Calculated properties

At the r2SCAN level, Ba2PdAu3Al4 (space group No. 115) shows an ε_2^inter(0.5 eV) of 71, an ε_2^inter(0.75 eV) of 54, an ε_2^inter(1 eV) of 44, an ε_2^inter(1.25 eV) of 28, an ε_2^inter(1.5 eV) of 24 and an ε_2^inter(2 eV) of 14. At the r2SCAN level, Ti8Si2Sb (space group C2/m) shows a closest Ti–Si contact distance of 2.57 Å and a closest Ti–Sb contact distance of 2.86 Å.